## the gas-phase reaction Al(CH3CH(CH3)O)(CH3)2 → Al(CH3CHO)(CH3)2 + CH3
a collision-limit estimate on CCSD(T)//PBE0-D3(BJ) with Lindemann falloff results
remark: not checked against measurements
upper bound on the rate constant as log10(k/s⁻¹), 300 °C, 100 Pa N2: -12.8

## borophosphosilicate glass with three B and two P to 14 Si (modelled as Si28B6P4O75), one Cl2 molecule
transition-state theory on r2SCAN+rVV10 results
remark: not checked against measurements; the glass is a bond-switching model; uncertain by an order of magnitude or more; a real film may be far more permeable; in some cells a lower path may be missing
log10 permeability in mol/(m s Pa) at 200 °C (dilute-gas limit, median of 5 cells): -31.8
log10 permeability in mol/(m s Pa) at 400 °C (dilute-gas limit, median of 5 cells): -27.1
log10 permeability in mol/(m s Pa) at 900 °C (dilute-gas limit, median of 5 cells): -22.2

## Gd-substituted wurtzite Ga0.75Sc0.25N (12.5% cation-site substitution), stress-free, one quasi-random Ga30Sc12Gd6N48 cell, uniform polarization reversal through the layered hexagonal structure
LDA results
spontaneous polarisation along c, taken as half the switched charge: 109.1 μC cm⁻²

## m-HfO2, (Ca_{Hf}–N_{O}) defect complex, charge 0, at a 3-fold site of O, C1 symmetry, local vibrational mode: the only one, mainly a stretch of O-N
r2SCAN results
remark: its lab check passed, but had no case like this
isotopic shift in harmonic frequency on replacing the defect's ¹⁴N with ¹⁵N: -16.4 cm⁻¹
¹⁶O → ¹⁸O isotope shift of the harmonic frequency for an O atom 1.38 Å from the defect N atom: -28.4 cm⁻¹

## cleavage of the Si–O bond by aqueous F⁻ in the Si(OH)3-OSiF3 cluster model of SiO2, 3 further explicit waters, etchant at 1 mol/L, associative path
ωB97M-V/C-PCM//B3LYP-D4 results
remark: this method missed its lab check; the change with temperature is unreliable
log10 of the reaction rate per bond in 1/s from the Eyring equation at 80 °C with 1 M etchant: 8.1

## β-Si3N4(0001) surface with 6.0 NH2 and 6.0 NH groups per nm², Hf atom (in Cl3Hf; bonded to 3 Cl, and to 4 N of the surface) of the adsorbed product of the step N-H* + HfCl4 → N-HfCl3* + HCl, coverage 0.67 per nm²
PBEsol ΔSCF on r2SCAN+rVV10 geometries results
remark: not checked against measurements; the product may have lower forms; less sure, as electrons probably drifted into a level that the hole pulls down; less sure for a transition metal in a compound
Hf 4f7/2 core-level shift with respect to Hf bound to 4 Cl atoms in gaseous HfCl4: -3.93 eV

## aqueous cleavage of the Si-O bond of Si(OH)-O at a bridgehead of the cage Si(OSiH2O)3SiH (a cluster model of SiO2) by HF2⁻, 3 further explicit waters, etchant at 1 mol/L, associative path
ωB97M-V/SMD//B3LYP-D4 results
remark: this method missed its lab check; the change with temperature is unreliable
Gibbs free energy of activation ΔG‡ at 80 °C for the greatest climb from the reactants or any previously reached minimum: 52.4 kJ/mol
log10 of the reaction rate per bond in 1/s from the Eyring equation at 80 °C with 1 M etchant: 5.1

## clean copper (111) surface, ordered monolayer of the sulfonic acid C12H26O3S (R-SO3H → RSO3* + ½ H2, R = dodecyl), 4.55 molecules per nm², 1 per cell
rev-vdW-DF2 results
remark: this kind of calculation missed its lab check; such tilts were far too large
θ_tilt of the chains (vs surface normal): 38 °

## amorphous SiO2 film surface with an areal OH density of 4.1/nm², reaction O-H* + Ru(EtCp)2 → O-Ru(EtCp)* + EtCpH (Ru(EtCp)2 = bis(ethylcyclopentadienyl)ruthenium) at a full inhibitor layer of butyltrihydroxysilane (bound by Si(nBu)(OH)3 + H* → SiC4H11O2* + H2O; 2.8 per nm²), less one molecule per cell,, 1.45 nm² cell, gas at 10 Pa
transition-state theory on r2SCAN+rVV10 results
remark: not checked against measurements; an unconfirmed saddle; one patch of a glass that a learned potential made; the separated products may be too high; the slab has a lower form; with estimated vibrations
log10 of the net turnover frequency in s⁻¹ at 150 °C, neglecting competing reactions: -17.2
log10 of the net turnover frequency in s⁻¹ at 250 °C, neglecting competing reactions: -14.6
log10 of the net turnover frequency in s⁻¹ at 350 °C, neglecting competing reactions: -12.7

## native oxide of molybdenum, modeled as amorphous MoO3 with 4.1 OH per nm², reaction Ru(chd)(CO)3 → Ru(chd)(CO)2* + CO (Ru(chd)(CO)3 = tricarbonyl(1,3-cyclohexadiene)ruthenium), 1.46 nm² cell
optB88-vdW//r2SCAN+rVV10 results
remark: r2SCAN+rVV10 missed its lab check on barriers; from a constrained structure, not a true saddle; one patch of a glass that a learned potential made
E_TS relative to the separated reactants: -0.28 eV

## zinc-blende BP in F-43m, interstitial Ni, neutral, 1e20 defects/cm³
r2SCAN + T-matrix and Boltzmann transport results
remark: this method missed its lab check
300 K lattice thermal conductivity with phonon MFPs boundary-limited to 20 nm: 31.0 W m⁻¹ K⁻¹
300 K lattice thermal conductivity with phonon MFPs boundary-limited to 100 nm: 81.3 W m⁻¹ K⁻¹
300 K lattice thermal conductivity with phonon MFPs boundary-limited to 1000 nm: 151 W m⁻¹ K⁻¹

## low-density a-InGaZnO4 (ρ = 5.24 g/cm³), O atom (bonded to 1 In, 1 Ga and 1 Zn; 3.28 Å from the defect) at interstitial H (charge -1; as H on metal; nearest metals In at 1.8 Å, Zn at 2.7 Å, Zn at 2.7 Å, Ga at 2.9 Å and Ga at 3.3 Å)
r2SCAN results
remark: not checked against measurements; a learned potential made the glass; usually not the lowest form at this charge; without the cell's charged background, about 0.2 eV higher per unit of positive charge; with the core hole its sign may differ
initial-state chemical shift of the O 1s binding energy from its mean in the defect-free film: -0.33 eV
defect-induced initial-state shift in the O 1s binding energy of the same atom: -0.21 eV

## pseudomorphic Nb/Mo(100)
rev-vdW-DF2 results
remark: the same calculation in r2SCAN+rVV10 missed its lab check on wetting; the program warned about an electronic state
monolayer binding energy per adatom, relative to atoms in vacuum, for the first ML (> 0 if bound): 7.80 eV

## cubic CaAu5 in F-43m, r2SCAN structure
LAK + Boltzmann transport with a constant mean free path results
remark: the same calculation in r2SCAN missed its lab check
apparent carrier conc. n_Hall at 295 K (from magnitude of avg. R_H): 7.82 ×10²² cm⁻³
Hall mobility at 295 K normalized to a 1 nm mean free path: 0.397 cm²/Vs

## pristine Mo(110), reaction Ru(dmbd)(CO)3 → Ru(dmbd)(CO)2* + CO* (Ru(dmbd)(CO)3 = tricarbonyl(2,3-dimethylbutadiene)ruthenium), 1.12 nm² cell, gas at 10 Pa
transition-state theory on rev-vdW-DF2//r2SCAN+rVV10 results
remark: this method missed its lab check on sticking probabilities; a lower path may exist; the product can fall back, so it assumes a further step that takes 1 s
log10 of the net turnover frequency in s⁻¹ at 150 °C, neglecting competing reactions: 0.5
log10 of the net turnover frequency in s⁻¹ at 250 °C, neglecting competing reactions: 0.4
log10 of the net turnover frequency in s⁻¹ at 350 °C, neglecting competing reactions: 0.4
log10 of the net turnover frequency in s⁻¹ at 450 °C, neglecting competing reactions: 0.4

## Pca2₁ ZrO2 with Gd on 3.12% and Nb on 3.12% of the cation sites, stress-free, one quasi-random Zr30GdNbO64 cell, single domain, axis 1 the long one and 3 along the polarization as counted from fluorite
r2SCAN results
remark: not checked against measurements
elastic constant C11: 336 GPa
elastic constant C22: 380 GPa
elastic constant C33: 371 GPa
elastic constant C23: 124 GPa
elastic constant C13: 97 GPa
elastic constant C12: 129 GPa

## gas-phase dissociative ionization e⁻ + Si(O)MeCl → Si(O)Me⁺ + Cl + 2 e⁻
B2GP-PLYP-D3(BJ)//ωB97X-D3(BJ) results
remark: not checked against measurements
0 K thermochemical threshold energy: 12.61 eV

## the second transition state in the aqueous cleavage of the Si-Cl bond of Si(OSiH3)(OH)2-Cl (a cluster model of SiO2 with leftover Cl) by F⁻, 3 further explicit waters, etchant at 1 mol/L, associative path; at this point: Si-Cl breaks
B3LYP-D4/C-PCM results
Si-Cl bond distance (bond to the leaving group): 2.604 Å
imaginary frequency magnitude: 89 cm⁻¹

## non-crystalline Ga-Zn oxide of metal composition Ga:Zn = 1:2, Ga atom (bonded to 4 O; 3.25 Å from the defect) at an O vacancy (charge 0; the missing O was bonded to 1 Ga and 2 Zn; nearest metals Zn at 1.4 Å, Ga at 1.5 Å, Zn at 2.2 Å, Ga at 3.2 Å and Ga at 3.5 Å)
r2SCAN results
remark: not checked against measurements; a learned potential made the glass; with the core hole its sign may differ
initial-state chemical shift of the Ga 1s binding energy from its mean in the defect-free film: 0.10 eV
defect-induced initial-state shift in the Ga 1s binding energy of the same atom: 0.07 eV

## bare p(2×2) buckled-dimer (100) surface of silicon modified by adding 3.4 HCl per square nanometer, recoil ejection of SiCl from the surface, kick along the outward normal to the group SiCl as a whole, which has 3 Si-Si bonds to the surface and whose Si lies 1.95 Å below the highest atom, 1.18 nm² cell at 0 K
r2SCAN results
remark: on a coarse k-mesh that may miss the band edges
theoretical initial band gap of the slab (before the kick): 1.63 eV

## AlN(000-1):H, reaction H(g) + H* → H2(g) (abstraction by a radical) at a surface N atom, H on three top atoms in four, 1.00 nm² cell
rev-vdW-DF2//r2SCAN+rVV10 results
remark: r2SCAN+rVV10 missed its lab check on barriers
activation energy from the adsorbed state: 0.20 eV
E_TS relative to separated reactants: 0.08 eV
backward barrier from the adsorbed products: 0.23 eV
overall reaction barrier, maximum energy rise from any state to a subsequent state, including product desorption: 0.20 eV

## gas-phase reaction SiBr4 + H2S → SiBr3(SH) + HBr
ωB97M-V//PBE0-D3(BJ) results
remark: not checked against measurements; the barrier from the reactants' complex may be much higher
Δ‡H (one step, 298 K, from separated reactants): 149.2 kJ/mol
one-step Gibbs activation energy at 298 K and 1 bar with respect to the free reactants: 190 kJ/mol
one-step Gibbs activation energy at 500 K and 1 bar with respect to the free reactants: 218 kJ/mol
one-step Gibbs activation energy at 700 K and 1 bar with respect to the free reactants: 246 kJ/mol

## InAl7N8 in Cm, interstitial B, an ordered alloy
r2SCAN with HSE06 band edges results
remark: a lower state may be missing; an unsure finite-size correction; the host's gap may be too narrow
(2+/3+) triple donor level above the valence band: 2.30 eV
(2+/3+) triple donor level below the conduction band: 2.23 eV

## benzene adsorbed on amorphous Al2O3 with 7.2 OH per nm², coverage 0.90 per nm², intact
r2SCAN+rVV10 results
remark: one small patch, and a learned potential made the glass; the surface is metastable, as it has a lower form
minimum nonbonded C(ads)···H(surf) distance: 2.18 Å